DFT results

We ran r2SCAN on an O atom (bonded to 3 In and 1 Zn; 3.05 Å from the defect) at an O vacancy holding two H (charge 0; as two H on metals; the missing O was bonded to 1 In, 1 Ga and 2 Zn; nearest metals Zn at 1.9 Å, Ga at 1.9 Å, Zn at 2.2 Å, In at 2.8 Å and Ga at 3.4 Å) in amorphous phase of In-Ga-Zn-O with 3:1:2 cation stoichiometry (remark: not checked against measurements; a learned potential made the glass; with the core hole its sign may differ) and found that its initial-state oxygen 1s core-electron binding energy minus its mean value in the film without defects is 0.00 eV and its O 1s BE shift (initial state only, same atom, defective minus pristine) is -0.10 eV.

We ran r2SCAN+rVV10 on Br$_2$ adsorbate on the clean (0001) surface of ruthenium (coverage 0.99 per nm², reacted: split into 2 × Br (on Ru), 1 Br-Br bond opened) and found that its nonlocal vdW term of the adsorption energy is -0.46 eV.

We ran PBEsol on HSE06 geometries on a Si dangling bond (backed by two Si and one O) (charge -1; at the Si/SiO2 interface at the channel's lower face; nearest its centre are Si at 0.0 Å, O at 1.7 Å and Si at 2.4 Å) in a stack of film of HfO$_2$ on nitrided-SiO$_2$/Si(001) (remark: atoms' shifts narrowly missed their lab check; one small model of the interface) and found that its defect-induced Si 2p BE shift in the initial-state approximation (one atom, 3.8 Å from the defect center) is -0.37 eV, its defect-induced O 1s BE shift in the initial-state approximation (one atom, 3.9 Å from the defect center) is -0.24 eV, its defect-induced ΔE$_B$(Si 2p) (initial state, averaged over 2 atoms 4.0 Å from the defect center) is -0.34 eV, its defect-induced O 1s BE shift in the initial-state approximation (one atom, 4.0 Å from the defect center) is -0.19 eV, its initial-state contribution to the defect-induced O 1s binding-energy shift ΔE$_B$, averaged over 3 atoms 4.1 Å from the defect center (algebraically lower of 2 distinct shifts at that distance) is -0.31 eV and its defect-induced O 1s XPS binding energy shift in the initial-state approximation for the one atom of the higher-valued of 2 types located 4.1 Å from the center of the defect is -0.15 eV.

When gaseous Zn(dmae)2⁻ (doublet, anion of: bis(2-dimethylaminoethoxo)zinc) is calculated with ωB97X-D3(BJ) (remark: the ion is at best metastable), the ZPE correction is 7.831 eV.

When Ta(HN(CH3)2)(N(CH3)2)(NH2) adsorbed on N-terminated ε-TaN(10-11) is calculated with RPBE//rev-vdW-DF2 (remark: the same calculation in rev-vdW-DF2 missed its lab check), the formation energy w.r.t. Ta(s) + CH$_4$(g) + NH$_3$(g) + H$_2$(g) is 2.84 eV.

We ran r2SCAN on an O atom (bonded to 1 In and 2 Ga at 1.83 to 2.19 Å) in low-density a-InGaZnO$_4$ (ρ = 5.53 g/cm³) (quenched structure 3, no defects) (remark: such values missed their lab check; a learned potential made the glass) and found that its NQCC C_Q for ¹⁷O is 4.90 MHz and its asymmetry parameter η of the electric field gradient tensor is 0.23.

When rutile TiO$_2$ with 1 Ti replaced by Dy and 1 interstitial hydrogen in a supercell of 8 formula units (lowest-energy arrangement identified, unstressed, P1, a ≤ b in the ideal rutile setting, single-domain constant-strain response at 0 K) is calculated with LDA (remark: the same calculation in r2SCAN+rVV10 missed its lab check; undoped rutile TiO2 comes out much too soft), the ε$_r$ along c between E = −1 and +1 MV/cm is 74.0, the change in c-axis polarization on applying 1 MV/cm along c with the stiffer polarity is 6.35 μC/cm2, the volumetric energy density stored at a c-axis bias of 1 MV/cm of the stiffer polarity is 3.14 J/cm³, the field-induced polarization at 1 MV/cm along c (softer field polarity) is 6.58 μC/cm2 and the capacitive energy density at a c-axis field of 1 MV/cm (dielectrically softer polarity) is 3.30 J/cm³.

When AlH(CH$_3$)$_2$_ad → AlH(CH$_3$)_ad + CH$_3$_ad on CuAl$_2$(001) (θ phase, Al-terminated, 2.2 preadsorbed acac/nm²) (1.83 nm² cell, acac: acetylacetonate) is calculated with harmonic transition-state theory on optB88-vdW//rev-vdW-DF2 (remark: the same calculation in rev-vdW-DF2 missed its lab check on clean surfaces' barriers; the layer has a lower arrangement that the search missed; the surface itself rearranges; counts from the reactant's rearranged layer), the log10 of the reactive uptake coefficient at 300 °C, excluding site blocking by the layer is 0.0.

When the reaction C2H5* → H* + C2H4(g) (β-hydride elimination; the group's β H atom goes to a surface Ge atom that is two bonds from its site) at the two atoms of one dimer (Ge-C2H5 and Ge-H) on otherwise clean Si(001)-(2×1) with a Ge top layer (surface supercell of 2.36 nm²) is calculated with transition-state theory on rev-vdW-DF2//r2SCAN+rVV10 (remark: not checked against measurements; a spin crossing wasn't calculated; a state with two lone dangling bonds may have a lower, spin-polarized form; the products lie above the transition state), the log10 k (k in s⁻¹) at 400 °C is 1.7, the log10 k (k in s⁻¹) at 600 °C is 4.4, the log10 k (k in s⁻¹) at 800 °C is 6.1 and the log10 k (k in s⁻¹) at 1000 °C is 7.3.

We ran rev-vdW-DF2 on Ta(CH$_3$CH(CH$_2$)CH$_3$)F$_4$ on Al-terminated Al$_3$Ta(110) and found that its net charge of the adsorbed species by Bader analysis is -2.18 e, its work function change upon adsorption at one adsorbate per 1.4 nm² is -0.09 eV and its harmonic ν$_{max}$ of the adsorbate is 3021 1/cm.

We ran r2SCAN on a Cu dopant on a Hf site (CuHf) in monoclinic hafnium dioxide (total magnetic moment 1 μB for q = 0 and 2 μB for q = -1, metastable configuration at q = 0) (remark: the same atoms are lower as another defect; may be a broken-symmetry spin state; the spin is unsure) and found that its mass-weighted displacement ΔQ between charge states 0 and -1 is 2.18 amu^½ Å and its largest atomic displacement between the 0 and -1 charge states is 0.11 Å.

When the reaction Al(CH3CH(CH2)CH3)3Cl* + CoCl* → Al(CH3CH(CH2)CH3)2Cl* + Co(CH3CH(CH2)CH3)Cl* on Al/Co-terminated CoAl(110) is calculated with rev-vdW-DF2 (remark: this method puts whole depositions too far uphill; the program warned about an electronic state), the reaction energy relative to isolated adsorbed species, without coadsorbate interactions is -0.72 eV.